Crystal & Space group & Functional & Remark & Result \\
\hline
KNaTeBr6 & P312 & HSE06 & - & theoretical least direct gap 3.23 eV; theoretical band gap with spin-orbit coupling 2.83 eV; theoretical least direct gap with spin-orbit coupling 2.87 eV \\
AuAgF6 & R-3 & HSE06 & - & theoretical least direct gap 1.73 eV; theoretical band gap with spin-orbit coupling 1.39 eV; theoretical least direct gap with spin-orbit coupling 1.74 eV \\
Nd2As4O9 & P-1 & r2SCAN & 4f levels left out & theoretical least direct gap 3.82 eV \\
La2Zn2SbAsO2 & P4mm & HSE06 & - & theoretical least direct gap 0.86 eV; theoretical band gap with spin-orbit coupling 0.66 eV; theoretical least direct gap with spin-orbit coupling 0.66 eV \\